Bi1 Ca1 I1 O2 [I4mm] by r²SCAN → volume 22 Å³ per atom
C1 Ca1 La2 Sn1 [P4/mmm] by r²SCAN → volume 27 Å³ per atom
Al1 Ni1 Sb1 [F$\bar{4}$3m] by SevenNet-l3i5 (machine-learned potential) → volume 17 Å³ per atom
Ag4 In1 Y1 [F$\bar{4}$3m] by r²SCAN → volume 20 Å³ per atom
TaV3 [Fm-3m] by HSE → volume 14 Å³ per atom
ordered In$_{0.75}$Al$_{0.25}$P$_{0.5}$As$_{0.5}$ [P3m1], under uniaxial strain of -3% in the [1$\bar{1}$00] direction by GGA-PBEsol → volume 25 Å³ per atom
Hf1 N1 Sc2 [Immm], biaxially strained by +2.4% in the (001) plane by HSE → volume 19 Å³ per atom
Ag1 Al1 Ni1 Zr1 [P$\bar{3}$m1] by HSE → volume 17 Å³ per atom